First-principles data

Ge(110), with one H on each top Ge atom, etch step (*Ge)(*GeH)Ge(OH)2 + H2O(g) + H2O(g) → (*GeH)Ge(OH)3 + *GeH + H2O(g) (H2O breaking the Ge-Ge back bond, with a second H2O as the proton's relay; once the site has reacted with 1 H2O), 1.36 nm² cell
functional: rev-vdW-DF2//r²SCAN+rVV10
remark: r2SCAN+rVV10 missed its lab check on barriers
intrinsic activation barrier (referenced to the adsorbed reactants): 0.98 eV
transition-state energy relative to the separated reactants: -0.03 eV
backward barrier from the surface-bound products: 0.58 eV